DFT results

| compound | symmetry | case | theory | remark | average Fermi velocity [10⁵ m/s] |
|---|---|---|---|---|---|
| Au2CuIn | #187 | - | GGA-PBE | doubtful | 9.034 |
| vanadium(III) nitride (VN) | #187 | lattice parameters set to TaN values | GGA-PBEsol | - | 2.083 |
| AgIn3 | #187 | - | optB88-vdW | doubtful | 10.24 |
| hcp lutecium | - | under 8 GPa pressure | GGA-PBEsol | doubtful | 3.252 |
| HfTaN2 | P-6m2 | - | r²SCAN | doubtful | 4.979 |
| Cu2NbTi | #187 | - | r2SCAN+rVV10 | doubtful | 2.724 |
| NiAs-type CuSn | - | - | GGA-PBEsol | doubtful | 9.088 |
| tantalum(III) nitride (TaN) | #194 | - | GGA-PBE | doubtful | 4.647 |